Computed values

| Crystal | Symmetry | Functional | Refractive index at long wavelengths | Electronic permittivity | Refractive index at 589 nm | Birefringence at long wavelengths | Birefringence at 589 nm | Abbe number |
|---|---|---|---|---|---|---|---|---|
| K₂HgBr₄ | #55 | r²SCAN+rVV10 shifted to the HSE06 gap | 1.86 | 3.45 | 1.93 | 0.091 | 0.109 | 16 |